Computed values

With HSE06, we obtain for a (10-10)-oriented surface of trigonal Cs2PtF6 [P-3m1, no. 164] (film 10.7 angstroms in thickness) a surface energy σ of 0.16 J/m2.